First-principles data

r2SCAN ΔSCF on r2SCAN+rVV10 geometries run on clean m-HfO2(-111), O atom (in C5HF6O2; bonded to C, and to Hf of the surface; one of 2 alike) of reacted hexafluoroacetylacetone (enol) (split into C5HF6O2 (on Hf) and H (on O)), areal coverage of 0.76 per square nanometer (remark: its lab check passed, but had no case like this; other products may be lower; less sure, as electrons probably drifted into a level that the hole pulls down) finished: E_B(O 1s) (adsorbate-free surface E_vac = 0, calibrated to one experimental line) = 537.41 eV, O 1s chemical shift referenced to the substrate's own O 1s line = 1.93 eV, O 1s XPS shift due to final-state effects, measured from the substrate's own peak = 0.72 eV
r2SCAN ΔSCF on r2SCAN+rVV10 geometries run on amorphous Al2O3 surface at a coverage of 7.2 OH per nm², surface O atom (bonded to 2 Al; accepting an H bond from N; 1.9 Å below the adsorbate-free surface's top heavy atom) beside reacted Ta(NMe2)5 (turned into C10H31N5Ta (with H from the slab, on O)), areal coverage of 0.45 per square nanometer (remark: its lab check passed, but had no case like this; one small patch, and a learned potential made the glass; the surface is metastable, as it has a lower form; other products may be lower) finished: E_B(O 1s) (adsorbate-free surface E_vac = 0, calibrated to one experimental line) = 534.75 eV, O 1s chemical shift referenced to the substrate's own O 1s line = -1.28 eV, ΔBE_initial(O 1s) vs. substrate peak = -1.09 eV, O 1s XPS shift due to final-state effects, measured from the substrate's own peak = -0.19 eV
HSE06 ΔSCF on r2SCAN+rVV10 geometries run on (101)-oriented α-cristobalite SiO2 with a single-silanol surface concentration of 4.9 × 10¹⁴ cm⁻², surface O atom (bonded to Si, and to Si of the adsorbate; 0.1 Å above the adsorbate-free surface's top heavy atom) beside the adsorbed product of the step O-SiH2(NEt2)* + H → O-SiH2* + HNEt2 (earlier: SiH2(NEt2)2 binds at O-H and loses NEt2 as HNEt2), areal coverage of 0.61 per square nanometer (remark: its lab check passed, but had no case like this; the product may have lower forms) finished: E_B(O 1s) (adsorbate-free surface E_vac = 0, calibrated to one experimental line) = 538.01 eV, O 1s chemical shift referenced to the substrate's own O 1s line = 0.06 eV
RPBE ΔSCF on r2SCAN+rVV10 geometries run on Ir(111), with a quarter layer of O in fcc hollows (2×2), O atom (in C6H5CoO; bonded to C, and to Ir of the surface) of reacted CoCp(CO)2 (split into C6H5CoO (on Ir) and CO (on Ir)), coverage 0.98 per nm² (remark: its lab check passed, but had no case like this; other products may be lower) finished: binding energy E_b of the oxygen 1s level with respect to the Fermi energy after calibration to one experimental line = 531.04 eV
HSE06 ΔSCF on r2SCAN+rVV10 geometries run on amorphous InGaZnO4 surface at a coverage of 6.9 OH per nm², surface O atom (bonded to Zn and Ga, and to Al of the adsorbate; 0.6 Å below the adsorbate-free surface's top heavy atom) beside the adsorbed product of the step O-AlMe(OiPr)* + H2O → O-Al(OH)(OiPr)* + CH4 (earlier: AlMe2(OiPr) monomer binds at O-H and loses Me as CH4), areal coverage of 0.86 per square nanometer (remark: its lab check passed, but had no case like this; one small patch, and a learned potential made the glass; the surface is metastable, as it has a lower form; the product may have lower forms) finished: E_B(O 1s) (adsorbate-free surface E_vac = 0, calibrated to one experimental line) = 535.10 eV, O 1s chemical shift referenced to the substrate's own O 1s line = 0.56 eV
HSE06 ΔSCF on r2SCAN+rVV10 geometries run on (0001)-oriented wurtzite-phase ZnO, surface-hydroxylated to 5.6 bridging OH groups/nm², surface O atom (bonded to H and Zn, and to Hf of the adsorbate; donating an H bond to O; 0.6 Å above the adsorbate-free surface's top heavy atom) beside the adsorbed product of the step O-H* + HfCl4 → O-HfCl3* + HCl, areal coverage of 0.92 per square nanometer (remark: its lab check passed, but had no case like this; the slab has an unscreened polarization field; the slab's own field lowers the top's lines by roughly 0.2 eV against the substrate's; the product may have lower forms) finished: E_B(O 1s) (adsorbate-free surface E_vac = 0, calibrated to one experimental line) = 533.59 eV, O 1s chemical shift referenced to the substrate's own O 1s line = 0.48 eV
r2SCAN ΔSCF on r2SCAN+rVV10 geometries run on hydroxylated rutile SnO2(110), with 4.7 terminal OH and 4.7 bridging OH per nm², surface O atom (bonded to 3 Sn; 2.2 Å below the surface's top heavy atom; one of 6 alike) (remark: its lab check passed, but had no case like this) finished: O 1s core ionization energy (vacuum-level reference, calibrated using one measured peak) = 536.01 eV, O 1s chemical shift referenced to the substrate's own O 1s line = 0.01 eV, ΔBE_initial(O 1s) vs. substrate peak = -0.19 eV, O 1s XPS shift due to final-state effects, measured from the substrate's own peak = 0.20 eV